Task: estimate the r2SCAN result for Pt5ZnGe in P4/mmm.
Answer: interband ε2 (3 eV) 13 and interband ε2 (5 eV) 6.1

Q: What does r2SCAN+rVV10 give for Cs₂TeS₄ in C2/m, #12?
A: The field gradient Vzz (S) is 22.9 ×10²¹ V/m², the field gradient's asymmetry (S) is 0.69, the quadrupole coupling size (S) is 38.4 MHz and the highest NQR line (S) is 20.7 MHz.